Calculated properties

Q: What does r2SCAN+rVV10 give for the (001) surface plane of tetragonal Cs4Na3CaSbTe3 (P4/nmm)?
A: The electron affinity (semilocal DFT) is 0.53 eV and the semilocal ionization energy is 2.67 eV.

Q: What does r2SCAN+rVV10 give for the (0001) surface plane of hexagonal W7MoSe16 (P-6m2)?
A: The electron affinity (semilocal DFT) is 3.97 eV and the semilocal ionization energy is 5.06 eV.

Task: estimate the r2SCAN+rVV10 result for the (001) surface plane of monoclinic ErMoO4Cl (C2/m) (remark: 4f levels left out).
Answer: electron affinity (semilocal DFT) 5.33 eV and semilocal ionization energy 8.22 eV

Q: What does r²SCAN give for the (010) surface plane of monoclinic K2Ra2BaO4 (Cm)?
A: The electron affinity (semilocal DFT) is 1.58 eV and the semilocal ionization energy is 2.82 eV.

Q: What does r2SCAN+rVV10 give for the (001) surface plane of monoclinic Ag2MgSiSe3S (Cm)?
A: The electron affinity (semilocal DFT) is 3.74 eV and the semilocal ionization energy is 5.09 eV.

Q: What does r2SCAN+rVV10 give for the (001) surface plane of triclinic Sn3(SO4)2(SeO4)4 (P-1)?
A: The electron affinity (semilocal DFT) is 6.53 eV and the semilocal ionization energy is 9.71 eV.

Q: What does r²SCAN give for the (010) surface plane of monoclinic Ba2SrB3O3N3 (Cc) (remark: a learned potential puts a cut that couldn't be used 0.10 J/m² lower)?
A: The electron affinity (semilocal DFT) is -0.96 eV and the semilocal ionization energy is 2.26 eV.

Q: What does r²SCAN give for the (001) surface of DyNbO4 (I41/a) (remark: 4f levels left out)?
A: The electron affinity (semilocal DFT) is 3.39 eV and the semilocal ionization energy is 7.75 eV.

Task: estimate the r2SCAN+rVV10 result for the (100) surface of cubic GeTe (Fm-3m) (remark: the crystal distorts in a learned potential).
Answer: electron affinity (semilocal DFT) 4.11 eV and semilocal ionization energy 4.23 eV
In experiments on GeTe (R3m), the electron affinity is 4.2 eV (2e+20 carriers per cm³, from Al-Al2O3-GeTe junction, tunnelling).

Q: What does r2SCAN+rVV10 give for the (113) surface plane of monoclinic K2Sr8Te9 (P2/m) (remark: about 0.4 eV more on a face of like energy)?
A: The electron affinity (semilocal DFT) is 2.95 eV and the semilocal ionization energy is 4.38 eV.

Q: What does r2SCAN+rVV10 give for the (010) surface plane of orthorhombic InAlN2 (Pmc21)?
A: The electron affinity (semilocal DFT) is 3.78 eV and the semilocal ionization energy is 5.55 eV.

Q: What does r²SCAN give for the (11-26) surface plane of paraelectric LiNbO3 (remark: a learned potential puts a cut that couldn't be used 0.10 J/m² lower; the crystal distorts in a learned potential)?
A: The electron affinity (semilocal DFT) is 4.49 eV and the semilocal ionization energy is 7.47 eV.
Measurements on LiNbO3 (R3c) find an electron affinity of 1.5 eV.